Calculated properties

Q: What does DFT (r2SCAN) give for LaY₄N₅ in R3̄m (-1% biaxial strain in the (0001) plane)?
A: The theoretical minimum direct band gap is 0.716 eV.